Calculated properties

| Formula | Space group | Case | Functional | Electron affinity [eV] |
|---|---|---|---|---|
| hexagonal LaH3O3 | P63/m | (0001) surface, 7.6 Å film | r2SCAN meta-GGA | 1.05 |